First-principles data

YCo6Ga6 (Immm) | r²SCAN | average Bader volume per Y atom: 14.2 Å^3 | average Bader volume per Co atom: 12.7 Å^3 | average Bader volume per Ga atom: 14.7 Å^3
Ti<sub>5</sub>WAl<sub>2</sub> (No. 139) | r²SCAN | average Bader volume per Ti atom: 12.5 Å^3 | average Bader volume per W atom: 28.4 Å^3 | average Bader volume per Al atom: 20.4 Å^3
ScAlO<sub>3</sub> (No. 148) | r²SCAN | average Bader volume per Sc atom: 8.3 Å^3 | average Bader volume per Al atom: 3.3 Å^3 | average Bader volume per O atom: 12.8 Å^3
CaMg4In15 (P4/mmm) | r²SCAN | average Bader volume per Ca atom: 14.6 Å^3 | average Bader volume per Mg atom: 8.4 Å^3 | average Bader volume per In atom: 29.6 Å^3
Sr<sub>6</sub>Au<sub>5</sub>Bi (No. 65) | r²SCAN | average Bader volume per Sr atom: 19.9 Å^3 | average Bader volume per Au atom: 36.8 Å^3 | average Bader volume per Bi atom: 44.8 Å^3
La5Zn2N2 (Ima2) | r2SCAN+rVV10 | average Bader volume per La atom: 26.5 Å^3 | average Bader volume per Zn atom: 37.0 Å^3 | average Bader volume per N atom: 17.5 Å^3
PtAuZn<sub>4</sub> (No. 12) | r²SCAN | average Bader volume per Pt atom: 23.7 Å^3 | average Bader volume per Au atom: 24.2 Å^3 | average Bader volume per Zn atom: 14.1 Å^3
Cu<sub>4</sub>AlSi (No. 63) | r²SCAN | average Bader volume per Cu atom: 13.4 Å^3 | average Bader volume per Al atom: 9.3 Å^3 | average Bader volume per Si atom: 13.7 Å^3
LaY<sub>3</sub> (No. 166) | r²SCAN | average Bader volume per La atom: 37.3 Å^3 | average Bader volume per Y atom: 34.0 Å^3
Mg<sub>4</sub>Pd<sub>5</sub>Sn<sub>4</sub> (No. 160) | r²SCAN | average Bader volume per Mg atom: 6.3 Å^3 | average Bader volume per Pd atom: 25.1 Å^3 | average Bader volume per Sn atom: 25.8 Å^3
LaMg<sub>3</sub>As<sub>3</sub> (No. 62) | r²SCAN | average Bader volume per La atom: 23.3 Å^3 | average Bader volume per Mg atom: 6.9 Å^3 | average Bader volume per As atom: 41.6 Å^3
Ra<sub>3</sub>Sc<sub>2</sub>O<sub>5</sub>F<sub>2</sub> (No. 139) | r²SCAN | average Bader volume per Ra atom: 27.2 Å^3 | average Bader volume per Sc atom: 8.5 Å^3 | average Bader volume per O atom: 14.0 Å^3 | average Bader volume per F atom: 16.0 Å^3